{"formula": "amorphous SiO2 surface with 4.1 OH groups per nm²", "case": "band of the Si-O stretch of OH bonded to Si (mixed with the motion of the slab's own bonds; bend of OH bonded to Si; the higher in wavenumber of 2 such; one mode per cell) at the reacting site after the step O-H* + O-Si(nPr)Cl2* → (O)2Si(nPr)Cl* + HCl (earlier: Si(nPr)Cl3 binds at O-H and loses Cl as HCl), cell area 1.5 nm²", "xc": "r2SCAN+rVV10", "remark": "one small patch, and a learned potential made the glass; the product may have lower forms", "average length of the stretching bonds [angstrom]": 1.600, "bond-projected interatomic force constant in Cartesian coordinates [eV/Å²]": 31.3, "contribution of the assigned motion to the band [%]": 55}